Calculated properties

## Si (space group Fd3̄m), ordered substitutional alloy with Sn occupying 1/32 of the Si sites, I4̄3m Si₃₁Sn simulation cell, zero net charge
PBEsol results
mean lattice parameter ⟨a⟩ (host-cell basis): 5.468 angstrom

## GaN (space group P6₃mc), ordered substitutional alloy with Sc occupying 1/6 of the Ga sites, WZ structure, P31m Ga₅ScN₆ cell, charge state q = 0
r²SCAN results
mean lattice parameter ⟨a⟩ (host-cell basis): 3.246 angstrom
mean cell parameter c, normalised to the host cell: 5.209 angstrom
volume difference from the pure host crystal per scandium atom: 5.6 Å³

## C (space group Fd3̄m), ordered substitutional alloy with N occupying 1/16 of the C sites, R3m C₁₅N simulation cell, zero net charge
r²SCAN results
mean lattice parameter ⟨a⟩ (host-cell basis): 3.580 angstrom
average unit-cell angle α referred to the host lattice: 88.74 deg
mean cell angle β (of the host's cell): 91.26 degrees
mean cell angle γ (of the host's cell): 91.26 degrees
local magnetic moment on N: 0.20 Bohr magnetons
volume difference from the pure host crystal per nitrogen atom: 1.6 Å³

## AlN (space group P6₃mc), ordered substitutional alloy with As occupying 1/8 of the N sites, WZ structure, P3m1 Al₈N₇As cell, charge state q = 0
PBEsol results
mean lattice parameter ⟨a⟩ (host-cell basis): 3.227 angstrom
mean cell parameter c, normalised to the host cell: 5.155 angstrom